First-principles data

r²SCAN run on RbFePBr (space group Cc, no. 9), +2% [001] uniaxial strain (remark: doubtful) finished: density of electronic states g(E) within roughly 0.2 eV on either side of the Fermi level = 0.545 states/eV per atom
GGA-PBEsol run on Ru2Co3Ni3 (space group P-4m2), on the lattice of Fe2Co3Ni3 finished: density of electronic states g(E) within roughly 0.2 eV on either side of the Fermi level = 1.501 states/eV per atom, spin polarization near the Fermi level = -7.56 %, maximum atom-resolved spin moment = 1.004 μB
r2SCAN+D3(BJ)-ATM+SOC run on W4Ag3 (space group Fmm2, no. 42), -4.5% [001] uniaxial strain finished: density of electronic states g(E) within roughly 0.2 eV on either side of the Fermi level = 0.528 states/eV per atom
r²SCAN run on Si2CGe (space group P-4m2, no. 115), -1% [110] uniaxial strain (remark: doubtful) finished: density of electronic states g(E) within roughly 0.2 eV on either side of the Fermi level = 0.041 states/eV per atom
GGA-PBEsol run on hcp Nb (space group P63/mmc, no. 194) finished: density of electronic states g(E) within roughly 0.2 eV on either side of the Fermi level = 1.394 states/eV per atom, mean Fermi velocity ⟨vF⟩ = 4.877 10⁵ m/s
DFT-LDA run on NiAs-type ScTe (space group P63/mmc, no. 194), (0001) in-plane biaxial strain of +2% finished: density of electronic states g(E) within roughly 0.2 eV on either side of the Fermi level = 0.778 states/eV per atom
GGA-PBEsol run on Ru4Cu3Al3 (space group C2/m, no. 12) finished: density of electronic states g(E) within roughly 0.2 eV on either side of the Fermi level = 0.781 states/eV per atom
PBE+D3+SOC run on half-Heusler MgAuSn (space group F-43m) finished: density of electronic states g(E) within roughly 0.2 eV on either side of the Fermi level = 0.337 states/eV per atom, mean Fermi velocity ⟨vF⟩ = 9.407 10⁵ m/s